DFT results

| formula | space group | case | method | remark | result |
|---|---|---|---|---|---|
| TiGaSi | Cmcm | +1.6% uniaxial strain along [010], other dimensions held | HSE | without LO-TO splitting | highest optical phonon frequency at Γ 396 cm-1 |
| CaCdSn2P4 | I-4 | - | r2SCAN+D3(BJ)-ATM | without LO-TO splitting | highest optical phonon frequency at Γ 354 cm-1 |
| GaB2P3 | P3m1 | - | GGA-PBEsol | - | Hill shear modulus 87.94 GPa; Young's modulus E in the Hill approximation 213.3 GPa; single-crystal elastic constant C11 232.5 GPa; single-crystal elastic constant C12 52.74 GPa; single-crystal elastic constant C13 60.17 GPa; single-crystal elastic constant C33 315.3 GPa |
| MgScNi4 | F-43m | - | LDA | - | DOS near EF (about ±0.4 eV) 0.838 states/eV per atom |
| SrPbCl4 | R-3m | 1 + 1 superlattice | LDA | - | average volume per atom 27 Å³ per atom |
| Fe6CoNi2Pd3 | C2/m | - | EAM (force field) | - | speed of sound (shear waves, polycrystal) 2.281 km s⁻¹; Debye temperature from elastic constants 329.3 K |
| La2AlSi2 | Immm | - | PET-OMat-S (machine-learned potential) | - | E_f -0.7 eV/atom |
| FeCoNi4 | Pmm2 | - | r²SCAN | - | unit cell dimension a 2.469 Å; unit-cell edge length b 3.530 Å; c lattice constant 7.414 Å; D_calc 8.982 g/cm³; avg. NN distance rNN 2.454 Å; average nearest-neighbor distance around Fe (CN = 12) 2.489 Å |
| ZrNiSi | P6_3mc | - | HSE | - | average volume per atom 15 Å³ per atom |
| PtNiCuAl3 | P4mm | - | r2SCAN-L | - | DOS near EF (about ±0.2 eV) 0.309 states/eV per atom |
| Mg2GeSe4 | Fd-3m | at 1.5 gigapascals | PBEsol+U | without LO-TO splitting | highest optical phonon frequency at Γ 318 cm-1 |
| InGa3P4 | P3m1 | - | ωB97X | doubtful: the run may have ended in a false, metastable or unconverged electronic or spin state | computed minimum direct energy gap 5.983 eV |